Simulation summary

Task: estimate the PET-OMAD-S (machine-learned potential) result for Hf2ZrBC2 (P3m1) (+2% uniaxial strain along [0001]).
Answer: strain energy 4.498 meV atom⁻¹ and applied uniaxial stress (σ > 0 for tension) 5.642 GPa